Calculated properties

[r2SCAN meta-GGA] Sr2Pd5Pt5 [#47]: product of resistivity and electron mean free path along the least favourable axis = 18.1 ×10⁻¹⁶ Ω m²
[r²SCAN+U] La4CoO8 [Cmmm]: effective density of states for holes at T = 300 K = 9.6e+19 cm^-3, spacing between the uppermost valence band and the next one of like spin = 0.27 eV, depth of the opposite-spin valence-band top below the VBM = 0.05 eV
[r²SCAN+rVV10] C7H8CuIN2O2 [P-1]: number of electrons in occupied 2p states per C atom = 2.4, barycentre of the filled part of the C 2p band referenced to the valence band edge Ev = -6.43 eV, number of electrons in occupied 2p states per O atom = 4.3, barycentre of the filled part of the O 2p band referenced to the valence band edge Ev = -5.61 eV, number of electrons in occupied 5p states per I atom = 5.5, barycentre of the filled part of the I 5p band referenced to the valence band edge Ev = -2.75 eV
[r²SCAN+rVV10] La6P3TeS2 [C2/m]: calculated VBM–CBM gap = 0.00 eV
[r2SCAN meta-GGA] K4I2O9 [#194]: number of electrons in occupied 3p states per K atom = 6.0, barycentre of the filled part of the K 3p band referenced to the valence band edge Ev = -11.43 eV, number of electrons in occupied 5p states per I atom = 1.5, barycentre of the filled part of the I 5p band referenced to the valence band edge Ev = -5.63 eV, number of electrons in occupied 2p states per O atom = 5.0, barycentre of the filled part of the O 2p band referenced to the valence band edge Ev = -2.00 eV
[r2SCAN meta-GGA] La2Ni4AuSi3 [#115]: volume per atom = 16.7 Å³/atom
[r2SCAN meta-GGA] UCo4Sn [#216]: formation energy = -0.01 eV per atom
[r²SCAN shifted to the HSE06 gap] CsOsO3N [Pnma]: threshold energy for direct absorption of 1 per micrometer = 4.44 eV, calculated onset energy in excess of the band gap Eg = 0.13 eV, threshold energy for direct absorption of 10 per micrometer = 4.50 eV, direct optical absorption coefficient α at λ = 589 nm = 0.00 per μm, maximum theoretical PV efficiency for a 0.5-micrometer-thick absorber (direct absorption only) = 0.0 %
[r²SCAN shifted to the HSE06 gap] LiAlB14 [#74]: static index of refraction (electronic only) = 2.84, ion-clamped dielectric constant = 8.06, n(589 nm) = 2.99, optical birefringence (λ → ∞) = 0.028, Δn at 589 nm = 0.054, threshold energy for direct absorption of 1 per micrometer = 2.97 eV
[r²SCAN+U+rVV10] Cs3KMn2Br8 [P-3m1]: highest spin moment in any atom-centred sphere = 4.37 μB
[r²SCAN+U+rVV10 shifted to the HSE06 gap] CsMnI3 [#194]: threshold energy for direct absorption of 1 per micrometer = 4.04 eV, calculated onset energy in excess of the band gap Eg = 0.17 eV, threshold energy for direct absorption of 10 per micrometer = 4.31 eV, direct optical absorption coefficient α at λ = 589 nm = 0.00 per μm, maximum theoretical PV efficiency for a 0.5-micrometer-thick absorber (direct absorption only) = 0.0 %
[HSE06 hybrid DFT] KLiVCl6 [#5]: calculated minimum direct band gap = 2.40 eV